Calculated properties

1. amorphous-phase InGaZnO₄, O atom (bonded to 2 In and 1 Zn; 2.91 Å from the defect) at an O vacancy (charge 0; the missing O was bonded to 2 In, 1 Ga and 1 Zn; nearest metals In at 1.8 Å, Zn at 1.9 Å, Ga at 2.2 Å, In at 2.7 Å and Zn at 3.2 Å): DFT (r2SCAN) (remark: such values missed their lab check; a learned potential made the glass) quadrupole coupling C_Q of ¹⁷O 5.32 MHz, field-gradient asymmetry η 0.62